As measured, GeS2 (amorphous) has an optical gap of 3.15 eV.
Q: What does HSE06+D3 give for germanium(IV) sulfide [P3̄m1]?
A: The theoretical band gap is 1.32 eV.